formula & system & method & remark & polar displacement of the metals along the metal-oxygen chain axis [Å] \\
\hline
two-dimensional NbOBr$_{2}$ monolayer with the NbOI$_{2}$-type lattice & at -2% strain along the halogen-bridged axis with the other axis held, relaxed from a polar start & r2SCAN meta-GGA & the same calculation in r2SCAN+rVV10 missed its lab check & 0.130 \\